3R-MoS2 (R3m), Ge substituting for Mo, 1 in 16 / rVV10 (remark: doubtful: the moment doesn't fit the electron count, so bands are partly filled on this k-mesh) / net spin magnetic moment per cell 1.75 μ_B / maximum local spin moment 0.184 μ_B